First-principles data

When the (100) surface of Y3Pd2 (P4/mbm) (7.7 Å film) is calculated with r2SCAN+D3(BJ), the density of states within about 0.2 eV of the Fermi level is 1.074 states/eV per atom.
When a (010) slab of IrF4 (Fdd2, orthorhombic) (16.7 Å thin film) is calculated with HSE, the electron affinity is 6.72 eV.